Formula, Space group, System, Method, Result
W3Ge2Si4, "Fmm2, #42", "biaxial ε∥ = -1.6%, (010) plane", TPSS, density of states within about 0.2 eV of the Fermi level 0.093 states/eV per atom
Sn4SiGe3, "Cm, #8", "ε_biax = +3% in the (001) plane, all other strains zero", optB88-vdW, "density of states within about 0.2 eV of the Fermi level 0.126 states/eV per atom; energy relative to the unstrained cell 16.98 meV/atom; mean in-plane stress, positive in tension 2.767 GPa"